## D019 trinickel aluminide, neutral point defect V_Al, 24 atoms/cell
TM results
density of states N(E) averaged over approximately EF ± 0.4 eV: 0.908 states/eV per atom
spin polarization near EF: -42.89 %
total spin moment ms of the cell: 5.992 μ_B
maximum site-projected spin moment: 0.395 μ_B

## Mo2Si5C7 (R3m), P substituting for Si (site 4 of 5), 5% P
DFT-r2SCAN results
density of states N(E) averaged over approximately EF ± 0.4 eV: 0.240 states/eV per atom

## CmPt2 (Fd-3m)
DFT-PBEsol results
remark: doubtful
density of states N(E) averaged over approximately EF ± 0.4 eV: 0.607 states/eV per atom

## RhAuCuZn (F-43m), neutral Rh vacancy, 32-atom cell
DFT-r2SCAN results
density of states N(E) averaged over approximately EF ± 0.4 eV: 0.317 states/eV per atom

## A15 trivanadium silicide (No. 223), point defect Cr_V, 8.33% Cr-doped
DFT-HSE06 results
remark: doubtful: the cells may differ in a second way, such as a distortion that only some of them made, so their differences needn't come from the stated change
density of states N(E) averaged over approximately EF ± 0.4 eV: 0.850 states/eV per atom

## Ag2Ca3Ge4 (No. 12), point defect Sb_Ge (3-fold site), on 1 of 12 sublattice sites
optB88-vdW results
density of states N(E) averaged over approximately EF ± 0.4 eV: 0.357 states/eV per atom

## anti-CdI2-type dititanium oxide
DFT (LDA) results
density of states N(E) averaged over approximately EF ± 0.4 eV: 0.436 states/eV per atom

## Se4Ti5 (No. 87), point defect Ru_Ti (7-fold site), on 1 of 15 sublattice sites
DFT-PBEsol results
density of states N(E) averaged over approximately EF ± 0.4 eV: 0.679 states/eV per atom

## Ag6Au5In3 (No. 156), point defect Sn_In (site 3 of 3), 11.1% Sn-doped
optPBE-vdW results
density of states N(E) averaged over approximately EF ± 0.4 eV: 0.298 states/eV per atom

## ordered LaPtSb0.5P0.5 (No. 156)
optB88-vdW results
density of states N(E) averaged over approximately EF ± 0.4 eV: 0.404 states/eV per atom

## Sc2HfIr9 (P4/mmm), neutral N interstitial, 24-atom cell
DFT-r2SCAN results
density of states N(E) averaged over approximately EF ± 0.4 eV: 0.661 states/eV per atom

## 6R-TaSe2 (R3m), Sr substituting for Ta (site 1 of 2), 1 in 8
HSE06+D3(BJ) results
density of states N(E) averaged over approximately EF ± 0.4 eV: 0.332 states/eV per atom

## BiInTi6 (No. 38), neutral point defect V_Ti (site 4 of 4), 32 atoms/cell
DFT-r2SCAN results
remark: doubtful: the average over energy may be far from the value at the Fermi level itself, and can even change the other way
density of states N(E) averaged over approximately EF ± 0.4 eV: 1.164 states/eV per atom

## AsCuOPd (No. 129)
r2SCAN-L results
density of states N(E) averaged over approximately EF ± 0.4 eV: 0.567 states/eV per atom

## AsP2Y4 (No. 11), point defect Zr_Y (next to 4 P), on 1 of 16 sublattice sites
DFT-HSE06 results
density of states N(E) averaged over approximately EF ± 0.4 eV: 0.452 states/eV per atom

## InSTe (No. 63), point defect P_Te, on 1 of 12 sublattice sites
DFT-PBEsol results
density of states N(E) averaged over approximately EF ± 0.4 eV: 0.192 states/eV per atom